Ga<sub>7</sub>N<sub>2</sub>P<sub>2</sub>As<sub>3</sub> (R3m) by HSE06 hybrid DFT → theoretical VBM–CBM gap 0.00 eV
CaS<sub>2</sub> (I4/mcm), cell parameters taken from SrS<sub>2</sub> by DD-r2SCANH → theoretical VBM–CBM gap 2.79 eV
ScPt<sub>2</sub>Ag (P4/mmm), cell parameters taken from ScPt<sub>2</sub>Zn by optB88-vdW → theoretical VBM–CBM gap 0.00 eV
Al<sub>2</sub>PAs (P-4m2), -3% (110) biaxial strain, out-of-plane dimension fixed by HSE06 hybrid DFT → theoretical VBM–CBM gap 1.92 eV
AgAuO2 (Pmmm), on the lattice of AgCuO2 by DFT-LDA → theoretical VBM–CBM gap 0.00 eV
ZnIn<sub>2</sub>GeO<sub>6</sub> (R3) by rMS-RPBEl → theoretical VBM–CBM gap 1.54 eV
AgZnAsO<sub>4</sub> (I-4) by mBJ → theoretical VBM–CBM gap 2.92 eV
BeZnB (F-43m) by HSE06 hybrid DFT → theoretical VBM–CBM gap 0.00 eV
Ba2ZnCuP2 (P-6m2) by HSE06 hybrid DFT → theoretical VBM–CBM gap 0.00 eV
Ga<sub>2</sub>AlN<sub>2</sub>As (Imm2) by HSE06 hybrid DFT → theoretical VBM–CBM gap 0.00 eV
Hf<sub>2</sub>TiO<sub>6</sub> (P-3m1) by MS2 → theoretical VBM–CBM gap 2.63 eV
Cs<sub>2</sub>Y<sub>2</sub>S<sub>3</sub>Te (P3m1), -4.5% (0001) biaxial strain, out-of-plane dimension fixed by rev-vdW-DF2 → theoretical VBM–CBM gap 0.40 eV